First-principles data

When an O atom (in ClMoO2; bonded to Mo, and to 3 W of the surface) of reacted MoO2Cl2 (split into ClMoO2 (on W) and Cl (on W)) on W(110) surface with a 1/2 ML (2×1) oxygen overlayer in threefold sites (coverage 0.88 per nm²) is calculated with PBEsol ΔSCF on r2SCAN+rVV10 geometries (remark: its lab check passed, but had no case like this; other products may be lower), the O 1s core-level binding energy (CLBE, Fermi-level reference, aligned to one measured peak) is 531.02 eV.